LDA run on IrNi3CuAl5 [P4mm] (remark: doubtful: it includes the strain energy of another functional's geometry) finished: formation energy = -0.67 eV per atom